First-principles data

* α-cristobalite SiO2(101) slab bearing 4.9 single silanols (≡Si-OH) per square nanometer of surface, band of the torsion of OH bonded to Si (2 modes per cell) at the reacting site before the step Hf-O-H* + SiCl4 → Hf-O-SiCl3* + HCl (earlier: HfCl4 binds at O-H and loses Cl as HCl, then H2O replaces the grafted group's Cl with OH, releasing HCl (three times)), 1.6 nm² cell: r²SCAN+rVV10 (remark: not checked against measurements) absolute IR intensity A per cell (E-field perpendicular to the surface) 26 km/mol
* β-Si3N4(0001) surface terminated with 6.0 NH2 and 6.0 NH per nm², band of the umbrella of SiH3 bonded to N (mixed with the antisymmetric deformation of SiH3 bonded to N; one mode per cell) at the reacting site after the step N-H* + SiH3(NiPr2) → N-SiH3* + HNiPr2, 1.5 nm² cell: r²SCAN+rVV10 (remark: not checked against measurements; the product may have lower forms) absolute IR intensity A per cell (E-field perpendicular to the surface) 25 km/mol
* otherwise H-terminated Si(111), band of the Si-Si stretch of SiH bonded to two Cl and Si (mixed with the motion of the slab's own bonds; symmetric Si-Cl stretch of Cl bonded to Si; one mode per cell) at the reacting site after the step SiH2Cl2(g) → SiHCl2* + H* (at two neighbouring top atoms (bare Si and bare Si)), 1.2 nm² cell: r²SCAN+rVV10 (remark: not checked against measurements; this method's intensities are noisy on Si and Ge, and weak ones by twofold or more; the product may have lower forms; less sure, as it couples to atoms that were held) absolute IR intensity A per cell (E-field perpendicular to the surface) 2.0 km/mol
* hydroxylated α-Al2O3(0001) with a bridging OH density of 15.3 nm⁻², band of the skeletal bend at Al bonded to six O (mixed with the antisymmetric Al-O stretch of O bonded to two Al and Hf; skeletal bend at Hf bonded to six O; one mode per cell) at the reacting site after the step O-H* + Hf(OMe)4 → O-Hf(OMe)3* + MeOH, 1.4 nm² cell: r²SCAN+rVV10 (remark: not checked against measurements; the product may have lower forms; less sure, as it couples to atoms that were held) absolute IR intensity A per cell (E-field perpendicular to the surface) 50 km/mol